First-principles data

1. AlLiRb₂H₆ (space group Fm-3m), K substitutional on Rb, sublattice concentration 1/8: BLYP+D3 (remark: doubtful: it includes the strain energy of another functional's geometry) substitutional energy -0.13 eV
2. Li2BaSiTe4 (space group I-42m): r²SCAN direction-averaged hole mass m_h (harmonic mean) 0.537 m_e
3. Au5Ag (space group Cmmm), Cu substituting for Ag, 1 in 6: r²SCAN cell parameter a 4.152 Å, lattice parameter b 12.55 Å, cell length c 3.992 Å, average bond length at the dopant site (12 nearest neighbors) 2.856 Å, relative change in mean atomic volume -0.772 %
4. Y2PtAl (space group P4/mmm), (110) surface, 7.5 Å film: SG4 work function φ 3.53 eV
5. LaScGa2 (space group P4/mmm), Ba substituting for La, 1 in 8: PBEsol substitutional energy 0.89 eV
6. Sr2MnO3F(1 0 0) surface (space group P4/nmm), d_slab = 3.8 Å: HSE12s (remark: not the ground state) electron affinity χ 2.89 eV
7. lithium orthoniobate (Li3NbO4) (space group Pmn2_1): HSE06 theoretical minimum vertical band gap 7.277 eV
8. tritin tetroxide (Sn3O4) (space group Pbam), (1 0 0)-oriented surface, d_slab = 18.2 Å: HSE06 theoretical E_g 1.57 eV [experiment: bulk Sn3O4 (phase not stated): band gap = 2.9 eV (approximate value)]
9. Mg2Sc3Ni3 (space group P63/mcm), neutral Mg vacancy, 32-atom cell, from the pure elements: HSE06 (remark: doubtful: it includes the strain energy of another functional's geometry) defect formation enthalpy ΔH_f 1.38 eV
10. Mn2PAs (space group Pmn2_1): LDA mean density of states in a window of roughly ±0.2 eV centred on E_F 0.548 states/eV per atom, spin polarization P close to the Fermi level -43.11 %, maximum spin magnetic moment on a single atom 1.739 μ_B
11. Hf2SnSe5Te (space group Cm), two-dimensional structure, 2 ML: LDA mean density of states in a window of roughly ±0.2 eV centred on E_F 0.195 states/eV per atom
12. Co2PdNi (space group I-4m2), (100) surface, 7.3 Å film: BLYP work function φ 4.27 eV